DFT results

Pb2ZnS2Se [Cmc21] ((001)-plane biaxial strain: -0.5%) was studied in r2SCAN, where its average volume per atom equals 28.7 A^3/atom.
Within MS-B86bl, C3Br5AuClN [P21/m] (remark: doubtful: the cell's symmetry or starting geometry may have kept it from a lower structure) is found to have a me* of 1.59 m_0.
Within PBEsol, LaAg4In [Cmmm] is found to have a reflectance (589 nm) of 61.78 %, a refractive index at a wavelength of 589 nm of 1.654, an extinction coefficient k at 589 nm of 3.204, a refractive index at a wavelength of 193 nm of 0.942 and an extinction coefficient k at 193 nm of 1.725.
NaGaSb [C2/m] (lattice fixed to that of NaGaAs) was studied in PBEsol, where its average nearest-neighbor distance equals 2.626 Å and its avg. NN distance at the Sb site (7 neighbors) equals 2.807 Å.
Within r2SCAN, UCo2Si2 [Fmmm] ((001)-plane biaxial strain: +1%) (remark: doubtful) is found to have a strain energy of 2.689 meV per atom and a mean in-plane stress (negative in compression) of 2.781 GPa.
Within PBEsol, Fe3CuSi4 [R3] is found to have a formation energy per atom of -0.48 eV atom⁻¹.
YLu2Sc3Pd6 [Immm] was studied in HSE06, where its average volume per atom equals 19.4 A^3/atom.
Nb2Ru5Ir [Pmmm] was studied in PBEsol, where its formation energy per atom equals -0.23 eV atom⁻¹.
Within r2SCAN-L, TaMoCN [P3m1] (P3m1 ordering, 19% unlike pairs) is found to have an electronic DOS in a window of about ±0.4 eV centered on the Fermi energy of 0.401 states/eV per atom.
Within HSEsol, Hf3Mn2Ag [P4/mmm] is found to have a lowest optical phonon frequency at Γ (imaginary shown as negative) of 73.70 cm-1.
Within PBEsol+DMFT, Zr3Pt2NiGe3 [P3m1] is found to have a largest lasting magnetic moment of any d shell in the paramagnetic regime of 0.034 Bohr magnetons and a max. d-shell μ_inst of 1.018 Bohr magnetons.
Within PET-OMat-S (machine-learned potential), MnN [I4/mmm] ((100)-plane biaxial strain: -2%) is found to have an average volume per atom of 8.1 A^3/atom.
LuBiO4 [I41/amd] was studied in r2SCAN, where its hole effective mass mh* harmonically averaged over directions equals 0.747 m_0.
Within PBEsol+D3(BJ), stannite-type Cu2HgSnS4 ((001)-plane biaxial strain: -1%) is found to have a strain energy of 0.859 meV per atom and a mean in-plane stress (negative in compression) of -0.679 GPa.
C2H10BN [P21/c] was studied in B1WC, where its calculated electronic band gap equals 7.73 eV.
Within r2SCAN, ScAuHg [P4/mmm] is found to have an electronic DOS in a window of about ±0.2 eV centered on the Fermi energy of 0.457 states/eV per atom, a GH of 28.97 GPa, a Hill-averaged Young's modulus of 79.37 GPa, a second-order elastic constant C11 of 117.8 GPa, a second-order elastic constant C12 of 95.12 GPa and a second-order elastic constant C13 of 86.24 GPa.
SrTa2O6 [P4/mmm] (ε_biax = +2% in the (001) plane, all other strains zero) was studied in r2SCAN (remark: doubtful), where its hole effective mass mh* harmonically averaged over directions equals 1.506 m_0.
As2SbTe3 [P-3m1] was studied in LDA (remark: doubtful: it includes the strain energy of another functional's geometry), where its formation energy per atom equals 0.01 eV atom⁻¹.
Ba3Sr2ZnO6 [C2] was studied in BLYP+D3(BJ), where its calculated electronic band gap equals 2.80 eV.
Rh4Ru5 [I4/mmm] was studied in r2SCAN, where its average volume per atom equals 13.7 A^3/atom.
Within r2SCAN, Sc2Ni4AlSi3 [P-4m2] is found to have an average volume per atom of 13.9 A^3/atom.
Within PBEsol, Bi3RuSc2O9 [P-3m1] (lattice fixed to that of Bi3RuFe2O9) is found to have a net magnetic moment μ of 0.06 μ_B/atom.
CoNiAgCu [Pmm2] was studied in PBEsol+DMFT, where its largest lasting magnetic moment of any d shell in the paramagnetic regime equals 1.373 Bohr magnetons, its max. d-shell μ_inst equals 1.757 Bohr magnetons and its m*/m_band equals 4.154.
Within sX-LDA, HfZrSnO6 [I4mm] is found to have a calculated minimum direct band gap of 3.223 eV.